Within GGA-PBEsol, Cd4SnTe5 (space group R-3m) is found to have an elastic constant C33 of 83.07 GPa, an elastic constant C44 of 28.57 GPa, a Poisson's ratio (Hill average) of 0.299, a longitudinal speed of sound in a polycrystal of 3.483 km/s, a transverse speed of sound in a polycrystal of 1.864 km/s and an elastic Debye temperature of 204.9 K.

Within GGA-PBEsol, cubic PdSnZr (space group F-43m) (+2% biaxial strain in the (111) plane) is found to have a theoretical smallest direct gap of 0.902 eV.

hexagonal CuIn (space group P6<sub>3</sub>/mmc) was studied in SOGGA, where its volume equals 18 Å³/atom.

monoclinic ordered SrZn<sub>1.5</sub>Cd<sub>0.5</sub>O<sub>3</sub> (space group C2) (on the lattice of Ba2Zn3CdO6) was studied in HISS+SOC, where its theoretical band gap equals 3.1 eV.

Within r²SCAN-L, ZrSn2Se6 (space group P-3m1) is found to have a mean electron effective mass of 0.46 m_e.

tetragonal Al<sub>2</sub>CuSbSe<sub>2</sub> (space group I-4m2) (on the lattice of CuAl2AsSe2) was studied in r²SCAN, where its mean distance to the nearest neighbour equals 2.399 Å and its mean distance from the Sb site to its 4 nearest neighbours equals 2.542 Å.

trigonal CaCo<sub>2</sub>O<sub>6</sub> (space group P-31m) (+2.25% uniaxial strain along [11-20], other dimensions held) was studied in r²SCAN (remark: doubtful: the cells may differ in a second way, such as a distortion that only some of them made, so their differences needn't come from the stated change; without LO-TO splitting), where its highest zone-center phonon frequency equals 677 cm-1.

monoclinic CaO<sub>6</sub>Ta<sub>2</sub> (space group C2/m) was studied in r²SCAN, where its static dielectric constant equals 13. In the lab, CaO6Ta2 (phase not stated) shows a static permittivity of 21.2 (ceramic, microwave frequency).